* the reaction Ir(acac)(CO)2* → Ir(CO)2* + acac* on Ir(111) precovered with 6.2 CH3 per nm², 1.61 nm² cell, acac: acetylacetonate: rev-vdW-DF2 (remark: DFT didn't follow the whole path) Ir-O bond length in the transition state (breaking bond) 2.65 angstrom, modulus of the imaginary harmonic frequency of the transition structure on a rigid slab 45 1/cm, net QTAIM charge on the adsorbate in the transition state -0.53 e, ΔE_ZPE‡ for the forward reaction -0.07 eV